Calculated properties

ordered InAs0.25P0.75 [P-43m, #215], beryllium interstitial by a hydrogen-like model (on r2SCAN+rVV10's band mass) (remark: a hydrogen-like estimate) => depth of the donor charge transition level from the CBM 0.01 eV, distance of the deepest charge transition level from the closer band edge 0.03 eV
O4SnZr [Cmmm, #65], nitrogen interstitial by r2SCAN, against HSE06's band edges => depth of the donor charge transition level from the CBM 2.12 eV, acceptor level above the VBM 2.07 eV, distance of the deepest charge transition level from the closer band edge 1.83 eV